* rhodium silicide (101) surface (Pnma), outer planes as cut: Si/Rh2/Rh2/Si at depths of 0.0/0.2/1.9/2.2 Å, axes: 5.6 × 3.1 × 6.4 Å: optB88-vdW//rev-vdW-DF2 (remark: not checked against measurements) workfunction 4.74 eV